{"compound": "Na2MnGeO4", "space_group": "Pc", "method": "BEEF-vdW", "largest single-site spin moment (m_max) [μB]": 4.392}
{"compound": "ITeV", "space_group": "P21/m, No. 11", "system": "free-standing 2D crystal, 1 monolayer", "method": "r2SCAN+D3(BJ)", "largest single-site spin moment (m_max) [μB]": 2.137}
{"compound": "Cd4FeOSe4", "space_group": "I-4", "system": "(100) surface, 4.5 Å film", "method": "r2SCAN+rVV10", "largest single-site spin moment (m_max) [μB]": 3.675}
{"compound": "Ba6N6OOs2", "space_group": "R-3, No. 148", "method": "HSE06", "remark": "doubtful: the cells may be in different spin or electronic states, so their differences needn't come from the stated change", "largest single-site spin moment (m_max) [μB]": 0.484}
{"compound": "O3V", "space_group": "C2/m, No. 12", "method": "rVV10", "largest single-site spin moment (m_max) [μB]": 0.624}
{"compound": "NdTeCl", "system": "(001) film, about 8 Å thick, with S for the outermost Te", "method": "r2SCAN", "largest single-site spin moment (m_max) [μB]": 2.834}
{"compound": "Zr3Fe2Au", "space_group": "P4/mmm", "system": "(101) surface, 5.9 Å film", "method": "r2SCAN", "remark": "doubtful", "largest single-site spin moment (m_max) [μB]": 1.952}
{"compound": "Cl2F2KMn", "space_group": "C2/m, No. 12", "method": "BEEF-vdW", "remark": "not the ground state", "largest single-site spin moment (m_max) [μB]": 3.645}
{"compound": "LaMoO4", "space_group": "C2/c", "system": "(010) surface, 11.4 Å film", "method": "HSE06", "largest single-site spin moment (m_max) [μB]": 1.200}
{"compound": "ordered RbCuMnTe1.5S0.5", "space_group": "C2, No. 5", "method": "PBEsol", "remark": "not the ground state", "largest single-site spin moment (m_max) [μB]": 4.064, "energy relative to the composition-weighted average of RbCuMnTe2 and RbCuMnS2 in their I-4m2 forms [meV/atom]": 14.04}
{"compound": "Br6CsMnY", "space_group": "P312, No. 149", "system": "(11-20)-oriented surface, film 10.5 angstroms in thickness", "method": "HISS", "largest single-site spin moment (m_max) [μB]": 4.696}
{"compound": "NaNdSe2", "space_group": "R-3m, No. 166", "method": "MS1", "largest single-site spin moment (m_max) [μB]": 2.647}